Task: estimate the DFT (r2SCAN) result for Al substituting for Co at the coincidence interface of B20 CoSi(001) with Ti-terminated TiN(111) (solute on an Co site 1.9 Å from the interface, one per 1.15 nm², 6:15 cell match, 0° rotation, TiN strain 1.5% and -2.4%) (remark: not checked against measurements; an idealized interface, with no sites tried inside the TiN; r2SCAN probably overstates its magnetism; the host has moments that may be an artifact; the interface was relaxed in a higher electronic state).
Answer: ΔE_seg from a substitutional site in bulk CoSi (negative = attractive) -0.94 eV